Simulation summary

At the r2SCAN meta-GGA level, CuScOS [R-3m, No. 166] shows a modulus of elasticity in shear of 58.4 GPa, a modulus of elasticity of 153 GPa, a Poisson ratio (ν) of 0.31, a ρ of 4.78 g/cm³, a bulk modulus B of 133 GPa and a universal anisotropy factor A_U of 0.24.